[DFT (LDA)] Sn2Cd2Se3Te (P4/mmm), on the lattice of Sn2Ge2Se3Te: electronic density of states near the Fermi level (within about 0.2 eV) = 0.198 states/eV per atom
[r2SCAN+rVV10] CrPCl (P-6m2), at 4 GPa: electronic density of states near the Fermi level (within about 0.2 eV) = 0.807 states/eV per atom, spin polarization ratio near the Fermi energy = 58.74 %, largest on-site spin moment = 3.829 Bohr magnetons
[DFT-PBEsol] GdZnTl (P6₃/mmc) (remark: doubtful): electronic density of states near the Fermi level (within about 0.2 eV) = 0.558 states/eV per atom, spin polarization ratio near the Fermi energy = -31.17 %
[DFT-PBE] CoNiAl2 (Pmm2): electronic density of states near the Fermi level (within about 0.2 eV) = 0.620 states/eV per atom, mean Fermi speed = 3.127 10⁵ m/s
[DFT (LDA)] V₂Ni (Fm-3m), under 6 GPa pressure: electronic density of states near the Fermi level (within about 0.2 eV) = 1.674 states/eV per atom, mean Fermi speed = 2.656 10⁵ m/s
[DFT (r2SCAN)] TaP (P-6m2), -1.5% biaxial strain in the (11-20) plane: electronic density of states near the Fermi level (within about 0.2 eV) = 0.143 states/eV per atom, strain energy = 9.788 meV per atom, mean in-plane stress (negative in compression) = -6.405 GPa
[DFT (r2SCAN)] Ni₂CuSn (F-43m), under 1.5 GPa pressure: electronic density of states near the Fermi level (within about 0.2 eV) = 0.514 states/eV per atom, mean Fermi speed = 6.623 10⁵ m/s
[DFT (r2SCAN)] Ta₅Al₂C₃ (R-3m), (0001) biaxial strain, ε = -1%: electronic density of states near the Fermi level (within about 0.2 eV) = 0.147 states/eV per atom, strain energy = 4.176 meV per atom, mean in-plane stress (negative in compression) = -4.949 GPa
[DFT (LDA)] Hf₂CoNiSi₂ (R3m), uniaxial strain ε = -0.5% along [0001]: electronic density of states near the Fermi level (within about 0.2 eV) = 1.362 states/eV per atom, largest on-site spin moment = 0.000 Bohr magnetons
[r2SCAN+D4] Cd3MgTe4 (Cmmm): electronic density of states near the Fermi level (within about 0.2 eV) = 0.234 states/eV per atom
[DFT-PBEsol] α-LiBi, uniaxial strain ε = +2.4% along [100]: electronic density of states near the Fermi level (within about 0.2 eV) = 0.323 states/eV per atom, mean Fermi speed = 13.20 10⁵ m/s
[DFT (r2SCAN)] TiVGe₂Si₂ (F222), in the TiTaGe₂Si₂ lattice: electronic density of states near the Fermi level (within about 0.2 eV) = 0.374 states/eV per atom
[WC] rock-salt cupric oxide: electronic density of states near the Fermi level (within about 0.2 eV) = 0.740 states/eV per atom, mean Fermi speed = 4.604 10⁵ m/s
[DFT-PBE] Hf4Mo2BN (P-3m1), at 8 GPa: electronic density of states near the Fermi level (within about 0.2 eV) = 0.849 states/eV per atom
[revPBE] K₅NBr₂ (P4/mmm) (remark: doubtful): electronic density of states near the Fermi level (within about 0.2 eV) = 0.187 states/eV per atom
[DFT-PBEsol] V2ReRu (Fm-3m), on the lattice of Ta2ReRu: electronic density of states near the Fermi level (within about 0.2 eV) = 1.192 states/eV per atom, mean Fermi speed = 2.418 10⁵ m/s, largest on-site spin moment = 0.000 Bohr magnetons